Computed values

crystal	space group	case	method	density of states within about 0.4 eV of the Fermi level [states/eV per atom]
tetragonal Mg2Sc2Ir4B	I4/mmm	C(B), on 1 of 4 sublattice sites	hybrid DFT (HSE06)	0.207